Within DFT (PBEsol), the band of the bend of SiH bonded to three Si (4 modes per cell) at the reacting site after the step SiH2Cl* → SiH* + HCl(g) (at two bonded surface atoms (Si-SiH2Cl and Si-H)) on Si(110) slab with H atoms on the remaining surface sites (A_cell = 1.3 nm²) (remark: not checked against measurements; the product may have lower forms) is found to have an IIR per cell (E ⊥ surface) of 0.9 km/mol. The band of the bend of OH bonded to Si (the higher in wavenumber of 2 such; one mode per cell) at the reacting site after the step O-SiH3* + H2O → O-SiH2(OH)* + H2 (earlier: SiH3(NiPr2) binds at O-H and loses NiPr2 as HNiPr2) on α-cristobalite SiO2(101) slab bearing 4.9 single silanols (≡Si-OH) per square nanometer of surface (A_cell = 1.6 nm²) was studied in DFT (PBEsol) (remark: not checked against measurements; the product may have lower forms), where its IIR per cell (E ⊥ surface) equals 4.6 km/mol. Within r²SCAN+rVV10, the band of the rock of CH3 bonded to C (mixed with the rock of CH3 bonded to N; rock of CH2 bonded to C and N; the highest in wavenumber of 4 such; 2 modes per cell) at the reacting site after the step Hf(NEtMe)4 → Hf(NEtMe)3* + NEtMe* on bare β-Si3N4(0001) (1.5 nm² cell) (remark: not checked against measurements; the product may have lower forms) is found to have an IIR per cell (E ⊥ surface) of 6.3 km/mol.